Na4SiGeS4O2 (Cm, #8) was studied in PBEsol+D3(BJ) (remark: doubtful: it includes the strain energy of another functional's geometry), where its mixing energy relative to Na4SiGeO6 and Na4SiGeS6 in the Cm structure equals -25.64 meV atom⁻¹.